Simulation summary

Task: estimate the RPBE result for a single B adatom on Rh(111) (remark: the same calculation in r2SCAN+rVV10 missed its lab check on barriers).
Answer: hopping diffusion barrier in the easiest direction 0.478 eV